With DFT (PBEsol), we obtain for Ti₂LaKO₆ in Amm2 (in the unit cell of KLaHf₂O₆) a directionally averaged hole effective mass (harmonic mean) of 1.377 m₀.